crystal; case; method; remark; result
α-cristobalite SiO2(101) with 4.9 single silanols per nm²; "C atom (in a molecule with no bond to the surface; bonded to 3 H and Si; one of 2 alike) of intact adsorbed SiMe2(NMe2)2, coverage 0.61 per nm²"; PBEsol ΔSCF on r2SCAN+rVV10 geometries; its lab check passed, but had no case like this; C 1s XPS binding energy referred to the vacuum level of the surface before adsorption and calibrated to a single measured peak 290.06 eV
Si(110), with one H on each top Si atom; "C atom (in C2H5O2; bonded to 3 H and C) of reacted acetic acid (turned into C2H5O2 (with H from the slab, on Si)), coverage 0.80 per nm²"; PBEsol ΔSCF on r2SCAN+rVV10 geometries; other products may be lower; C 1s XPS binding energy referred to the vacuum level of the surface before adsorption and calibrated to a single measured peak 289.77 eV
OH-terminated amorphous HfO2 (6.7 OH nm⁻²); "C atom (in C6H18HfN3; bonded to 3 H and N; one of 6 alike) of the adsorbed product of the step O-H* + Hf(NMe2)4 → O-Hf(NMe2)3* + HNMe2, coverage 0.84 per nm²"; PBEsol ΔSCF on r2SCAN+rVV10 geometries; "its lab check passed, but had no case like this; one small patch, and a learned potential made the glass; the product may have lower forms"; C 1s XPS binding energy referred to the vacuum level of the surface before adsorption and calibrated to a single measured peak 290.16 eV
clean RuAl(110) surface; "C atom (bonded to H, 2 C and Zr; one of 5 alike) of intact adsorbed ZrCp(NMe2)3, coverage 1.00 per nm²"; r2SCAN ΔSCF on r2SCAN+rVV10 geometries; "its lab check passed, but had no case like this; the hole is probably overscreened in this small cell; a charge-transfer final state, so the main line may lie higher"; C 1s BE (vs. E_F, one-point calibration to experiment) 284.97 eV
uncovered (110) face of tungsten; C atom (bonded to 2 O and C, and to W of the surface) of intact adsorbed EtCOOH, coverage 0.88 per nm²; r2SCAN ΔSCF on r2SCAN+rVV10 geometries; its lab check passed, but had no case like this; C 1s BE (vs. E_F, one-point calibration to experiment) 286.43 eV
Ru(0001) with one fcc-bound H atom per top-layer Ru atom; "C atom (in C6H19N2Si, which has no bond to the surface; bonded to 3 H and N; C-N 1.46 Å) of reacted SiMe2(NMe2)2 (turned into C6H19N2Si (with H from the slab, with no bond to the surface)), coverage 0.99 per nm²"; r2SCAN ΔSCF on r2SCAN+rVV10 geometries; "its lab check passed, but had no case like this; other products may be lower; the hole is probably overscreened in this small cell; a charge-transfer final state, so the main line may lie higher"; C 1s BE (vs. E_F, one-point calibration to experiment) 286.62 eV
a-Si3N4 surface at coverages of 4.3 nm⁻² for NH2 and 4.3 nm⁻² for NH; "C atom (bonded to 3 H and N; one of 6 alike) of intact adsorbed ZrCp(NMe2)3, coverage 0.86 per nm²"; HSE06 ΔSCF on r2SCAN+rVV10 geometries; "its lab check passed, but had no case like this; one small patch, and a learned potential made the glass; the surface is metastable, as it has a lower form; partly dissociated, with a bond stretched by over 18%; a bond of the surface opens"; C 1s XPS binding energy referred to the vacuum level of the surface before adsorption and calibrated to a single measured peak 290.24 eV
clean surface of InGaZnO4 in the amorphous phase; "C atom (bonded to 3 H and N; C-N 1.44 Å; one of 7 alike) of intact adsorbed Sn(NMe2)4, coverage 0.86 per nm²"; r2SCAN ΔSCF on r2SCAN+rVV10 geometries; "its lab check passed, but had no case like this; one small patch, and a learned potential made the glass"; C 1s XPS binding energy referred to the vacuum level of the surface before adsorption and calibrated to a single measured peak 291.49 eV
hydroxylated α-Al2O3 (0001) facet with bridge-bonded OH at a surface concentration of 15.3/nm²; "C atom (bonded to 3 H and C; one of 4 alike) of intact adsorbed Hf(OEt)4, coverage 0.73 per nm²"; PBEsol ΔSCF on r2SCAN+rVV10 geometries; its lab check passed, but had no case like this; C 1s XPS binding energy referred to the vacuum level of the surface before adsorption and calibrated to a single measured peak 289.53 eV
bixbyite (Ia-3) Y2O3 with a hydroxylated (111) face carrying bridging OH at an areal density of 3.1 nm⁻²; "C atom (in C2H5S; bonded to 2 H, C and S) of the adsorbed product of the step OH* + EtSH → SEt* + H2O, coverage 0.52 per nm²"; HSE06 ΔSCF on r2SCAN+rVV10 geometries; "its lab check passed, but had no case like this; the product may have lower forms"; C 1s XPS binding energy referred to the vacuum level of the surface before adsorption and calibrated to a single measured peak 289.70 eV
Si0.5Ge0.5(100)-2×1 with 1 ML of H (one on every dimer atom); "C atom (in C4F6; bonded to 2 C and F; one of 2 alike) of reacted hexafluorobutadiene (inserted into a surface Ge-Si bond), coverage 0.82 per nm²"; PBEsol ΔSCF on r2SCAN+rVV10 geometries; "its lab check passed, but had no case like this; one random arrangement of the alloy; other products may be lower; less sure, as electrons probably drifted into a level that the hole pulls down"; C 1s XPS binding energy referred to the vacuum level of the surface before adsorption and calibrated to a single measured peak 291.82 eV
gaseous (tert-butylimido)tris(ethylmethylamido)tantalum (Ta(NtBu)(NEtMe)3); "C atom (bonded to 3 H and C; C-C 1.52 Å; one of 3 alike), isolated molecule"; PBEsol ΔSCF on r2SCAN+rVV10 geometries; its lab check passed, but lacked some of these elements; "C 1s core-electron binding energy (CEBE) relative to vacuum after calibration to a single measured line 290.08 eV; shift in C 1s core ionisation energy relative to carbon attached to 4 H in CH4 gas -0.76 eV"